SnGeSiN₄ in Pm by HSE06@PBE → calculated lowest direct band-gap energy E_dir 2.859 eV
Al₂BiLaO₆ in P4₂/mcm by HSEsol (remark: doubtful: the step to a band edge, which was taken from another method's bands, may not hold here) → calculated lowest direct band-gap energy E_dir 4.258 eV
cubic barium dichloride by PBE0@PBE → calculated lowest direct band-gap energy E_dir 7.715 eV
NbTaAl₂O₈ in Immm by r2SCAN meta-GGA → calculated lowest direct band-gap energy E_dir 2.027 eV
Zr₃HfSe₈ in P4̄3m by PBE0@PBE → calculated lowest direct band-gap energy E_dir 2.243 eV
alpha-germanium monotelluride, +0.8% isotropic strain within the (112̄0) plane by DFT (PBEsol) → calculated lowest direct band-gap energy E_dir 0.581 eV
PbSi₄C₅ in R3m, at the lattice parameters of GeSi₄C₅ by DFT (PBE) → calculated lowest direct band-gap energy E_dir 1.335 eV
SiGeN₂F₂ in Cmmm by r2SCAN+D3(BJ) → calculated lowest direct band-gap energy E_dir 2.463 eV